Computed values

When Y3O2F5 [Pnma] (at T = 300 K) is calculated with r²SCAN, the lattice thermal conductivity along the a axis within a single 100 nm grain is 3.2 W m⁻¹ K⁻¹, the κL along b in a single 100 nm grain is 1.7 W m⁻¹ K⁻¹ and the c-axis κph within one 100 nm crystallite is 2.4 W m⁻¹ K⁻¹.